Simulation summary

crystal & symmetry & case & method & result \\
\hline
RhPdCu6 & P4/mmm & - & DFT-r2SCAN & lattice constant a 3.649 Å; lattice constant c 7.371 Å \\
Zr₃AlC₂ MAX phase & P6₃/mmc & Sc-for-Zr substitution (3-fold site), with 4.17% scandium & DFT-r2SCAN & lattice constant a 3.334 Å; lattice constant c 19.95 Å; mean distance from the doped site to its 3 nearest neighbours 2.289 Å; change in volume per atom 0.011 % \\
pyrite-type SiN₂ & - & Zn-for-Si substitution, sublattice concentration 1/16 & DFT-HSE06 & lattice constant a 4.442 Å; mean distance from the doped site to its 6 nearest neighbours 2.001 Å; change in volume per atom 1.461 % \\
MgLa₂Al intermetallic & P4/mmm & - & DFT-r2SCAN & lattice constant a 3.847 Å; lattice constant c 8.010 Å \\